Computed values

Cu₃AgSnP₁₀ in R3m; HSE06; enthalpy of formation -0.1 eV atom⁻¹
VOF₃ (vanadium oxytrifluoride) in P-42₁m; r²SCAN; enthalpy of formation -2.9 eV atom⁻¹
MoO(SO₄) in P2₁/m; r2SCAN+U; cell volume per atom 13 Å³ per atom
SiSe (silicon monoselenide) in Cmc2₁; HSE06; calculated band-gap energy 0.9 eV